Calculated properties

Calculations on CdAg2GeO4 [Pmn2_1] (wavelength: 1000) with HSE06 yield a HSE06 refractive index at 1000 nm of 2.03 and a birefringence at 1000 nm from the HSE06 band structure of 0.059.